{"formula": "Mn2Pd3", "sg": "Cmmm", "case": "(010) slab", "xc": "r2SCAN", "specific surface energy [J/m2]": 1.71}
{"formula": "FeCo6Ga5", "sg": "P-3m1", "case": "(10-10) slab", "xc": "r2SCAN", "specific surface energy [J/m2]": 2.04}
{"formula": "wurtzite-stannite Cu2MgSiS4", "case": "(110) slab", "xc": "r2SCAN+rVV10", "specific surface energy [J/m2]": 0.53}
{"formula": "Zr3Ru4In", "sg": "R-3m", "case": "(01-18) slab", "xc": "r2SCAN", "specific surface energy [J/m2]": 2.23}